First-principles data

| Formula | Symmetry | Case | Functional | Remark | Result |
|---|---|---|---|---|---|
| Ga4TbTi2 | I4/mmm | (101)-oriented surface | RPBE | - | RPBE adsorption energy of H -0.36 eV |
| GeN2Ti3 | P63/mmc | (10-10)-oriented surface | RPBE | - | RPBE adsorption energy of H 0.125 eV |
| Pd5Se | C2/m | (111)-oriented surface | RPBE | - | RPBE adsorption energy of H -0.43 eV; RPBE adsorption energy of S -1.24 eV; ΔE_H* − ΔE_S* (RPBE) 0.80 eV |
| ζ′-Ag2Ga | - | (11-21)-oriented surface | RPBE | relaxed again to a volume 10% larger than its try's | RPBE adsorption energy of H 0.42 eV; DFT-RPBE OH adsorption energy 0.15 eV; RPBE-calculated ΔE_ads(H) − ΔE_ads(OH) 0.27 eV |
| β-ZrSi | Cmcm | (111) surface | RPBE | - | RPBE adsorption energy of H -0.20 eV |
| Hf2InMo | Fm-3m | (110)-oriented surface, slab: large | RPBE | - | RPBE adsorption energy of H -0.96 eV |
| InZn2Zr | P4/mmm | (111)-oriented surface | RPBE | - | RPBE adsorption energy of H -0.47 eV; DFT-RPBE NH2 adsorption energy -0.68 eV; RPBE-calculated ΔE_ads(H) − ΔE_ads(NH2) 0.20 eV |
| Hf3Sb | I-4 | (110) surface | RPBE | - | RPBE adsorption energy of H -0.99 eV; DFT-RPBE OH adsorption energy -2.04 eV; RPBE-calculated ΔE_ads(H) − ΔE_ads(OH) 1.05 eV |
| CoFe2Sn | F-43m | (110)-oriented surface | RPBE | - | RPBE adsorption energy of H -0.59 eV; RPBE adsorption energy of S -2.01 eV; ΔE_H* − ΔE_S* (RPBE) 1.42 eV |
| Fe5Ni3 | P4/mmm | (104)-oriented surface, slab: large | RPBE | - | RPBE adsorption energy of H -0.565 eV |
| In5Ir2 | C2/c | (20-1)-oriented surface | RPBE | - | RPBE adsorption energy of H -0.36 eV |
| BiNd3Te2 | Cmmm | - | RPBE | - | RPBE adsorption energy of H 0.17 eV; DFT-RPBE OH adsorption energy -1.19 eV; RPBE-calculated ΔE_ads(H) − ΔE_ads(OH) 1.36 eV |
| rock salt BiNd | - | (100)-oriented surface | RPBE | - | RPBE adsorption energy of H 0.78 eV |
| GeSiTi | Cmcm | (010)-oriented surface | RPBE | - | RPBE adsorption energy of H 0.20 eV |
| As3SiZr2 | P-4m2 | (001)-oriented surface | RPBE | - | RPBE adsorption energy of H -0.19 eV |
| HfSeTa | P4/nmm | (001)-oriented surface | RPBE | - | RPBE adsorption energy of H 0.81 eV |